Formula	Space group	System	Method	Remark	Result
HCl-modified α-Al₂O₃(0001) (7.3 molecules/nm² adsorbed on the bare surface)	-	periodic surface cell, 1.37 nm² in area	r²SCAN+rVV10	a rebuilt layer, which a real surface needn't reach; from a provisional projection	mean H-O ICOHP (added H bonded to 1 O) -9.11 eV; mean H-O bond order ICOBI (added H bonded to 1 O) 0.75
Ti	P63/mmc	B migration by the interstitial mechanism	r²SCAN+rVV10 on rescaled r²SCAN geometries	the same calculation in r2SCAN missed its lab check on diffusivities	migration barrier for diffusion within the (001) plane (without zero-point energy) 1.27 eV; migration barrier for diffusion within the (001) plane (with zero-point energy from r2SCAN) 1.24 eV